crystal & system & functional & remark & result \\
\hline
bare Cu(111) slab & reaction [C4H9S]* + Co(CO)3(NO) → [C4H9S]Co(CO)2(NO)* + CO at a full inhibitor layer of butanethiol (bound by BuSH → C4H9S* + ½ H2; 6.1 per nm²), less one molecule per cell,, 1.48 nm² periodic slab model & optB88-vdW//r2SCAN+rVV10 & not checked against measurements & adsorbed-product state energy with respect to the isolated reactants 0.96 eV; overall reaction energy, separated reactants to separated products 0.80 eV \\
native cobalt oxide, modelled as wurtzite CoO(0001) with 5.7 bridging OH/nm² & reaction Ru(tmm)(CO)3 → C7H5O3Ru* + H* (by C-H scission, and then H2O leaves to the gas; Ru(tmm)(CO)3 = tricarbonyl(trimethylenemethane)ruthenium) at a full inhibitor layer of (dimethylamino)trimethylsilane (bound by SiMe3(NMe2) + H* → SiC3H9* + C2H7N; 2.8 per nm²), less one molecule per cell,, surface cell area 1.40 nm², p = 10 Pa & transition-state theory on r2SCAN+rVV10 & not checked against measurements; with estimated vibrations & lg(r_net / s⁻¹) per site, competing pathways excluded, T = 150 °C -7.3; lg(r_net / s⁻¹) per site, competing pathways excluded, T = 250 °C -5.5; lg(r_net / s⁻¹) per site, competing pathways excluded, T = 350 °C -4.6 \\